Calculations on a substitutional W impurity at the Hf site in ferroelectric orthorhombic HfO2 (charge -3, spin 1/2, about C1 symmetry, nucleus: Hf with 7 O at 2.06 to 2.20 Å, 3.48 Å from the atom with the most spin) with hybrid DFT (HSE06) (remark: hardly checked against measurements for such a metal; the electron may be partly the host's own; the isotropic part lacks core polarization) yield a ¹⁷⁷Hf principal hyperfine coupling constant (smallest in magnitude) of 11.7 MHz, a ¹⁷⁷Hf principal hyperfine coupling constant (middle by magnitude) of 12.2 MHz and a ¹⁷⁷Hf A-tensor eigenvalue of largest magnitude of 13.1 MHz.